Simulation summary

CaO4Sc2 [Pnma] | GW (G₀W₀@r2SCAN) | calculated VBM–CBM gap: 6.10 eV